## AcBr2I(110) surface in Cmcm, No. 63, 8.9 Å thick film
PBEsol results
surface energy σ: 0.3 J/m2

## GaCuTi4N2(11-20) surface in P-6m2, No. 187, 5.9 Å thick film
LDA results
remark: doubtful: it includes the strain energy of another functional's geometry
surface energy σ: 2.4 J/m2

## AgAu2RhSc4(11-20) surface in R-3m, No. 166, 7.1 Å thick film
HSE06 results
remark: doubtful: it includes the strain energy of another functional's geometry
surface energy σ: 1.2 J/m2

## Ca4La in R-3m, (11-20) surface, 3.8 Å film
PBEsol results
surface energy σ: 0.7 J/m2

## La2PTe(11-20) surface in R3m, No. 160, 17.0 Å thick film
r2SCAN+SOC results
remark: doubtful: it includes the strain energy of another functional's geometry
surface energy σ: 1.0 J/m2

## MgSc2O in R3m, (11-20) surface, 8.0 Å film
HSE06 results
remark: doubtful: it includes the strain energy of another functional's geometry
surface energy σ: 1.1 J/m2

## WCo in R-3m, (11-20) surface, 8.0 Å film
MS0 results
remark: doubtful: it includes the strain energy of another functional's geometry
surface energy σ: 3.0 J/m2

## Rh2W(101) surface in I41/amd, No. 141, 7.6 Å thick film
r2SCAN results
surface energy σ: 3.2 J/m2